Formula  Symmetry  Case  Theory  Remark  Result
Hf-doped rock-salt MgO with 2 Mg vacancies (2 Hf for Mg in 16 formula units)  -  most stable configuration found, fully relaxed, C2/m symmetry, pseudocubic a ≤ b ≤ c  PBEsol on r2SCAN+rVV10 geometries  not checked against measurements  average a-axis dynamical effective charge of oxygen -2.10 e; average Z*bb(O) -2.07 e; mean Born effective charge Z*cc of O -2.07 e
monoclinic HfO2  P21/c  Mg on Hf's site next to interstitial H, net spin 0 μB at charge +1 and 1 μB at charge 0  HISS  one charge is never the lowest (negative U)  configuration-coordinate difference ΔQ between the q = +1 and q = 0 equilibrium geometries 4.62 amu^½ Å; ΔR_max between charge states +1 and 0 0.72 Å
Ru  P63/mmc, #194  ordered Ga-for-Ru substitution (1 per 16 Ru sites), Ru15Ga (P-6m2), uncharged cell, stretched in the [0001] direction with all other strains free to relax  DFT (r2SCAN)  run without spin, though a magnetic state lies lower at the highest stress  strain energy at 1% tensile strain 2.0 meV/atom; strain energy at 2.5% tensile strain 12.2 meV/atom; strain energy at 5% tensile strain 46.1 meV/atom; strain energy at 7.5% tensile strain 97.2 meV/atom; strain energy at 10% tensile strain 159.2 meV/atom; strain energy at 12.5% tensile strain 223.9 meV/atom
a-In-Zn-O (cation ratio In:Zn = 1:3)  -  Zn atom (bonded to 4 O; 2.93 Å from the defect) at an O vacancy holding one H (charge -1; as H on metal; the missing O was bonded to 1 In and 3 Zn; nearest metals Zn at 1.9 Å, Zn at 2.1 Å, Zn at 2.1 Å, In at 2.2 Å and Zn at 3.1 Å)  LAK on r2SCAN geometries  such values missed their lab check; a learned potential made the glass; it may ionize in a larger cell; metals trap two of the electrons, and in HSE06 such forms are almost never as stable as charge +1  C_Q(⁶⁷Zn) 16.6 MHz
TaB2  P6/mmm  Ag on B's site  PBEsol on r2SCAN geometries  not checked against measurements  solution energy of Ag relative to bulk Ag and bulk B 4.67 eV
amorphous SiO2 with a free OH surface concentration of 1.4 × 10¹⁴ cm⁻²  -  recoil ejection of Si(OH) from the surface, E_recoil = 20.29 eV applied to Si(OH) as a whole along the outward surface normal, 3 Si-O surface bonds, Si 1.05 Å below the topmost atom, 1.45 nm² cell, 0 K, single trajectory, desorbing fragment = kicked atoms and any ligands dragged along, minus those lost  r2SCAN molecular dynamics  a learned potential made the glass  F_restore on the departing fragment, t = 90.88 fs -0.59 eV/Å; F_restore on the departing fragment, t = 126.61 fs 1.83 eV/Å
HCl-treated Si(110) (starting termination of one H per top Si, uptake of 1.6 HCl per nm²)  -  recoil ejection of Cl from the surface, outward normal impulse on an outermost chlorine atom bound to 1 surface silicon atom, recoil energy 4.276 eV, one trajectory in a 1.25 nm² simulation cell at 0 K  r2SCAN molecular dynamics  -  ΔPE at 221.21 fs 3.12 eV
amorphous Si3N4 with areal densities of 4.3 × 10¹⁴ NH2/cm² and 4.3 × 10¹⁴ NH/cm²  -  C atom (in C11H20O2; bonded to O and 2 C, and to N of the surface) of reacted 2,2,6,6-tetramethyl-3,5-heptanedione (enol) (inserted into a surface Si-N bond), coverage 0.43 × 10¹⁴ cm⁻²  r2SCAN ΔSCF on r2SCAN+rVV10 geometries  its lab check passed, but had no case like this; one small patch, and a learned potential made the glass; the surface is metastable, as it has a lower form; other products may be lower  C 1s core-level binding energy (CLBE, from the surface's pre-adsorption vacuum level, aligned to one measured peak) 291.18 eV
F-decorated V_O near the interface between the (001) face of monoclinic HfO2 and amorphous SiO2  -  z = 6.2 Å into amorphous SiO2, with z = 0 at interface 1  DFT (r2SCAN)  one site in one model; includes a wider rearrangement of the stack; not checked against measurements  binding energy (positive if bound) relative to interstitial F 4.7 Å into the amorphous SiO2 (Fermi level at the VBM of monoclinic HfO2) 4.21 eV
amorphous Ga-Zn oxide (Ga:Zn = 2:1)  -  O atom (bonded to 3 Ga; 3.26 Å from the defect) at interstitial H (charge -1; as a hydroxyl; nearest metals Ga at 2.4 Å, Ga at 2.6 Å, Ga at 2.8 Å, Ga at 2.9 Å and Ga at 3.1 Å)  LAK on r2SCAN geometries  such values missed their lab check; a learned potential made the glass; metals trap two of the electrons  ¹⁷O NMR quadrupolar coupling parameter C_Q 4.88 MHz
a-InGaZnO (In:Ga:Zn = 1:4:1)  -  O atom (neighbours Ga at 1.86 Å (which has 3 O), Ga at 1.89 Å (4 O), Ga at 1.93 Å (4 O); 3.22 Å from the defect) at an O vacancy with one H 3.0 Å away (charge 0; as a hydroxyl; the missing O was bonded to 1 In and 2 Ga; the metals nearest to the vacant site are Ga at 1.4 Å, In at 1.7 Å, Ga at 1.7 Å, Ga at 3.3 Å and Ga at 3.4 Å)  DFT (r2SCAN)  a learned potential made the glass; it may ionize in a larger cell  s-orbital spin population in the atom's PAW sphere 0.013 electrons; on-site p spin magnetisation within the PAW radius 0.031 electrons
SiHCl2 adsorbed on the Si-terminated CoSi2(111) surface pre-covered by 5.4 Co nm⁻²  -  slab cell with a surface area of 1.12 nm²  rev-vdW-DF2  -  net Bader charge of the adsorbate -0.12 e; ΔWF on adsorption 0.19 eV; largest harmonic frequency of the adsorbed species 1571 cm-1
InGaZnO4 (amorphous, low density, 5.53 g/cm³)  -  In atom (with a share of the trapped electrons; neighbours O at 2.22, 2.23 and 2.26 Å; H at 1.82 Å; nearest metal In at 2.84 Å; 1.82 Å from the defect) at an O vacancy with one H 2.5 Å away (charge -1; as H on metal; the missing O was bonded to 4 In; the metals nearest to the vacant site are In at 1.9 Å, In at 2.0 Å, In at 2.5 Å, In at 2.7 Å and Ga at 3.6 Å)  HSE06 ΔSCF on r2SCAN geometries  not checked against measurements; a learned potential made the glass; metals trap two of the electrons, and in HSE06 such forms are almost never as stable as charge +1; includes a lasting rearrangement of the glass; without the cell's charged background, about 0.2 eV higher per unit of positive charge  ΔBE(In 3d) relative to the In mean in the defect-free film -0.28 eV
ZrB2  P6/mmm, #191  Cr solute, Δμi ≤ 0 and vacancy E_f ≥ 0 as the only bounds on the rich limits, no limits from other compounds  optB86b-vdW on r2SCAN geometries  not checked against measurements; may not be converged with the cell's size; this route is in doubt  equilibrium Ea for interstitial diffusion from the ground-state site, Zr-rich 6.85 eV; equilibrium Ea for interstitial diffusion from the ground-state site, B-rich 10.01 eV
a-Ga-Zn-O (cation ratio Ga:Zn = 5:1)  -  Ga atom (bonded to 5 O at 1.86 to 2.14 Å), quenched sample no. 7, free of defects  DFT (r2SCAN)  such values missed their lab check; a learned potential made the glass  ⁷¹Ga NMR quadrupolar coupling parameter C_Q 22.6 MHz; asymmetry parameter η of the electric field gradient tensor 0.33
wurtzite GaN  P63mc, #186  zinc-for-gallium substitution adjacent to a scandium-for-gallium substitution, charge 0, spin 1/2, about Cs symmetry, nucleus: Zn with 4 N at 1.97 to 2.22 Å, part of the defect, 2.22 Å from the atom with the most spin  DD-PBE0 on HSE06 geometries  the isotropic part lacks core polarization  ⁶⁷Zn Fermi contact parameter a -46.2 MHz; ⁶⁷Zn anisotropic hyperfine constant b (A∥ = a + 2b) 7.26 MHz